Simulation summary

ZrAg2In in P4mm by GGA-PBEsol → volume 19.0 Å³ per atom
Pb<sub>4</sub>SnSe<sub>2</sub>Te<sub>3</sub> in Imm2, orthorhombic by GGA-PBEsol → volume 31.0 Å³ per atom
SbAsTe<sub>3</sub> in Pnma, orthorhombic by r2SCAN+D3(BJ) → volume 31.5 Å³ per atom
BaSrNi<sub>2</sub>O<sub>6</sub> in P-6m2, hexagonal by TM → volume 12.5 Å³ per atom